Compound	Symmetry	System	measured	Functional	Remark	WF [eV]
TiGeSi	F222	(1 1 0) surface, film 8.4 angstroms in thickness	-	r2SCAN	-	4.00
Ta3CrTe7Se	-	nanosheet	-	r2SCAN	doubtful	4.59
TaNbN	P3m1	(11-20) surface, film 7.7 angstroms in thickness	-	PBEsol	-	3.69
rock-salt hafnium nitride	-	(0 0 1) surface, film 4.5 angstroms in thickness	HfN (Fm-3m): work function = 3.7 eV	PBEsol	-	2.21
Ru2Ir	C2/m	(001) surface, 18.7 Å film	-	PBE	-	5.05
PdPt5Ge3	Amm2	(010) surface, 11.8 Å film	-	LDA	-	5.43
SrAg2Si2	I4/mmm	(1 0 0) surface, film 8.8 angstroms in thickness	-	vdW-DF-C09	-	3.58
NbWS2Se2	-	sheet	-	PBEsol	-	5.83
W4Mo3	I4/mmm	(1 1 0) surface, film 11.1 angstroms in thickness	-	r2SCAN	-	4.69
PdAu	-	(11-20) film, about 7 Å thick ({110} on the underlying cubic axes), with Ni for the outermost Pd	-	PBE	-	4.94
BeFeNiSi	-	thin film exposing the (110) face, about 8 Å thick, with gallium in place of the outermost beryllium	-	PBE	-	4.63
L10 PdPt	P4/mmm	(1 1 0) surface, film 5.8 angstroms in thickness	-	rev-vdW-DF2	-	5.62